Computed values

Task: estimate the DFT (r2SCAN) result for the (210) surface of V6AuAl in Pm-3.
Answer: surface energy 2.29 J/m2

Q: What does r2SCAN+rVV10 give for a (111) slab of Cu2GeHgS2Te2 in C2?
A: The surface energy is 0.52 J/m2.

Task: estimate the DFT (r2SCAN) result for a (10-11) slab of CaOSc2 in R-3m (remark: perhaps lowered by a distortion).
Answer: surface energy 0.68 J/m2

Task: estimate the DFT (r2SCAN) result for a (110) slab of CoMn in Pm-3m.
Answer: surface energy 2.44 J/m2